free-standing 1H-WSe2 monolayer with one top-face Se monovacancy and a single Ar atom on the sheet
functional: rev-vdW-DF2 on r2SCAN+rVV10 geometries
remark: r2SCAN+rVV10 missed its lab check on the few such cases measured; bonds of the sheet break open; new bonds form within the sheet; an electronic state is unsure; partly strain, at r2SCAN+rVV10's lattice constant
barrier from its well within the opening to the highest point of its way through: 5.91 eV